Computed values

At the HSE06 level, a Si dangling bond (backed by three Si, a model of the Pb1 centre) with Sb in place of the Si near the interface of interface between Si₄O₅N₂ and Si(001) (z = 1.1 Å into Si, with z = 0 at interface 2) (remark: one site in one model; this method missed its lab check) shows an isotropic Sb-121 hyperfine coupling of the atom with the most spin (charge state +1) of -78.9 MHz.